| Crystal | Space group | System | Functional | Remark | Result |
|---|---|---|---|---|---|
| Ru self-diffusion along the coincidence interface of Ru(0001) with Ti(0001) | - | CSL-type match of 16:13 surface cells, in-plane rotation 13.9°, Ti strain 2.2% and 2.2% | GGA-PBEsol | the same calculation in r2SCAN missed its lab check; an idealized interface; metastable, as the host can rebuild around the defect | Em(V_Ru) along [2-1-10] 1.22 eV; Em(V_Ru) along [01-10] 1.22 eV; self-interstitial migration barrier along [2-1-10] (Ru) 0.65 eV; self-interstitial migration barrier along [01-10] (Ru) 0.65 eV |
| COOH* → CO₂* + H* on Rh(111) | - | - | harmonic transition-state theory on optB88-vdW//rev-vdW-DF2 | the same calculation in rev-vdW-DF2 missed its lab check on barriers | decadic logarithm of the forward rate coefficient in s⁻¹ at 200 °C 4.7; decadic logarithm of the forward rate coefficient in s⁻¹ at 300 °C 6.2; decadic logarithm of the forward rate coefficient in s⁻¹ at 400 °C 7.2; base-10 logarithm of the per-site reverse rate constant in s⁻¹ at 300 °C and unit coverages 3.7 |
| a regular In-O bond near the interface of amorphous Al2O3 on amorphous In3GaZn2O8 | - | 3.3 Å into the amorphous In3GaZn2O8 from interface 2, total charge 0, reaction: In-O + H2O → In-OH + H-O | HSE | one path at one site in one model; an end point may not be fully relaxed; not checked against measurements | EIS − E(site⁰) − E(H₂O, gas) 0.60 eV; saddle-point energy relative to the neutral site and H₂O at infinite separation 1.01 eV; final-state energy, EFS, with the bare neutral site and H₂O in the gas phase as the energy zero 0.27 eV |
| SiH₂I₂ + Al(C₂H₅)₃ → SiHI₂CH₂CH₃ + AlH(C₂H₅)₂ (gas-phase ligand exchange) | - | - | PW6B95-D3(BJ)//ωB97X-D3(BJ) | not checked against measurements | ΔH of reaction at 298 K -23.5 kJ/mol |
| In on Al's site near the interface of amorphous Al2O3 on amorphous InGaZnO4 | - | 0.2 Å into the amorphous InGaZnO4 from interface 1, at a site bonded to 5 O, Fermi level at the VBM of amorphous InGaZnO4, against tetragonal In and fcc Al | r²SCAN | one site in one model; not checked against measurements | defect formation energy E_f for q = +2 4.04 eV; defect formation energy E_f for q = +1 4.48 eV; defect formation energy E_f for q = 0 4.61 eV |
| polar dissociation of an isolated MoF₂ molecule to MoF⁺ and F⁻ by electron impact | - | - | ωB97M-V//ωB97X-D3(BJ) | not checked against measurements | reaction threshold energy from thermochemistry at 0 K 9.79 eV |
| gas-phase reaction Ru(chd)(CO)2 + Si(NH2)4 → RuH(NHSi(NH2)3)(chd)(CO)2 | - | second reactant: a molecular model of an amino group; surface modeled: silicon nitride; chd: 1,3-cyclohexadiene | PW6B95-D3(BJ)//ωB97X-D3(BJ) | not checked against measurements; a species has a lower, rearranged form; the path may end in a higher isomer of the product | ΔH of reaction at 298 K 31.1 kJ/mol |
| bare W(110) slab | - | reaction Hf(OtBu)4 → C16H35HfO4* + H* (by C-H scission; Hf(OtBu)4 = tetrakis(tert-butoxo)hafnium) at a full inhibitor layer of 3-hexyne (bound by hexyne → C6H9* + ½ H2; 3.4 per nm²), less one molecule per cell,, 1.48 nm² periodic slab, gas held at 10 Pa | transition-state theory on rev-vdW-DF2//r²SCAN+rVV10 | not checked against measurements; an unconfirmed saddle; with estimated vibrations | decadic logarithm of the reverse reaction rate constant, k in s⁻¹, at 250 °C 3.9; log10 of the reaction probability per surface collision at 250 °C -12.4 |
| corundum-type Ga₂O₃ | - | Gd dopant on a Ga site | DD-RSH-CAM | the carriers may be the host's own; a charge may not be stable | maximum stable charge state, q_max 2 e |
| amorphous In-Ga-Zn-O (In:Ga:Zn = 1:1:2) | - | Zn atom (bonded to 5 O; 3.28 Å from the defect) at an O vacancy holding one H (charge +1; as H on metal; the missing O was bonded to 2 In and 2 Zn; nearest metals Zn at 1.9 Å, In at 2.1 Å, In at 2.5 Å, Zn at 3.0 Å and Ga at 3.4 Å) | HSE06 on r²SCAN geometries | such values missed their lab check; a learned potential made the glass | C_Q(⁶⁷Zn) -28.8 MHz |
| gaseous BH3(NCMe)⁺ | - | doublet, cation of: (acetonitrile)trihydridoboron | ωB97X-D3(BJ) | - | B partial atomic charge (Hirshfeld) 0.20 e; algebraically smallest Hirshfeld (stockholder) charge on one hydrogen atom bound solely to the central boron -0.01 e; maximum Hirshfeld charge q of an individual terminal H on the central B atom 0.12 e; Hirshfeld charge on the acetonitrile ligand 0.57 e; Hirshfeld atomic spin population of boron 0.46; lowest Hirshfeld spin population among terminal H ligands on the B center 0.02 |
| (Ca, Nb)-codoped w-GaN with Ca on 33.3% and Nb on 16.7% of cation sites | - | zero stress, one Ga₂₄Ca₁₆Nb₈N₄₈ special quasirandom structure (SQS) | LDA | not checked against measurements; functionals disagree widely | k_t² 16.2 % |
| pair of neutral K and Sb atoms in vacuum | - | classical trajectories on the repulsive branch of the lowest potential curve found, at the stated c.m. energy | scalar-relativistic PBE0 | not checked against measurements | momentum-transfer cross section at 100 eV 4.78 Å²; momentum-transfer cross section at 300 eV 2.81 Å²; momentum-transfer cross section at 1000 eV 1.42 Å²; momentum-transfer cross section at 3000 eV 0.699 Å² |
| diamond cubic Si | Fd-3m | As on Si's site next to interstitial C, charge +1, C1 symmetry | RPBE at r²SCAN's lattice | - | mean C–Si distance over 2 neighbors of the defect C atom in a 64-site cell with one k-point 1.772 Å |
| Mo(110) (clean surface) | - | O atom (in CO; bonded to C, and to Mo of the surface) of reacted COS (split into CO (on Mo) and S (on Mo)), θ = 0.89 nm⁻² | r²SCAN+rVV10 | other products may be lower | bonded O–C distance 1.24 Å; O–Mo(surf) bond length 2.29 Å; height above the topmost non-hydrogen atom of the adsorbate-free surface 2.2 Å |
| Mo on W's site in amorphous W50Si20N30 | - | mean over sites | r²SCAN | not checked against measurements; a learned potential made the glass; sites were chosen for an easy hop of the host's atom | Eb(solute–V_W), neighbouring pair, positive for attraction 0.05 eV; jump barrier into an adjacent tungsten vacancy 1.10 eV; vacancy-mechanism activation energy referenced to W self-diffusion, ΔEm − Eb with Eb positive for attraction -0.15 eV |